Simulation summary

| compound | symmetry | case | method | result |
|---|---|---|---|---|
| tetragonal LaIr₂Ge | I4₁/amd | - | r2SCAN meta-GGA | enthalpy of formation -0.9 eV per atom |
| Bi2Te3 | R3m | sheet, 3 layers | DFT-LDA | cleavage energy 0.3 J/m² |